Computed values

Rh2PdSn [I4/mmm]
functional: GGA-PBEsol
remark: without LO-TO splitting
highest Γ-point phonon frequency: 225 cm⁻¹